First-principles data

Q: What does rVV10 give for Sc3VO4Cl4 in Fmm2?
A: The net spin moment is 0.17 μ_B/atom.

Task: estimate the optB86b-vdW result for L21 MnRh₂Ti (using the MnRh₂Ga cell parameters).
Answer: net spin moment 1.19 μ_B/atom

Task: estimate the optB88-vdW result for AlB2-type MnB2 in P6/mmm (+1.12% shear strain between [0001] and [11-20]).
Answer: net spin moment 0.00 μ_B/atom
In experiments on unstrained MnB2 (AlB2 type, P6/mmm), the saturation moment per atom is 0.0833 μB (bulk magnetic measurements).

Q: What does HSE give for MnAu4 in I4/m (on the lattice of TiAu4)?
A: The net spin moment is 0.89 μ_B/atom.
In experiments on unstrained MnAu4 (Ni4Mo type, I4/m), the saturation moment per atom is 0.83 μB (0 K, ordered state).

Q: What does DFT-LDA give for HfTi3Zn2 in P-3m1 (remark: doubtful)?
A: The net spin moment is 0.00 μ_B/atom.

Task: estimate the r2SCAN+rVV10+SOC result for CrGa₂S₄ in P3̄m1, #164 ((0001) biaxial strain, ε = -1.5%).
Answer: net spin moment 0.55 μ_B/atom

Q: What does GGA-PBEsol give for WVS3Se in P3m1 (+0.5% biaxial strain in the (0001) plane)?
A: The net spin moment is 0.12 μ_B/atom.

Q: What does GGA-PBEsol give for CrRh2 in C2/m?
A: The net spin moment is 0.00 μ_B/atom.